DFT results

crystal & space group & system & theory & cell length a [Å] & lattice parameter c [Å] & average distance from the dopant site to its 16 nearest neighbors [Å] & change in average atomic volume [%] \\
\hline
Zr$_2$PdAl$_3$ & R-3m & Zr-site Hf, 1/8 substitution & r2SCAN meta-GGA & 5.336 & 12.62 & 3.122 & -0.316 \\